Calculated properties

r2SCAN+rVV10 predicts that Cmcm Pd3Te2(010) with a Pnnm CrB4(101) overlayer has a work of separation per unit area of 2.47 J/m^2, a minimum interfacial distance of 2.16 Å and a contact potential difference V_CPD of 0.43 eV.